crystal, symmetry, method, magnetic moment per atom [μ_B/atom]
Fe5 Pd1 Pt4, P2/m, HSE12s, 1.85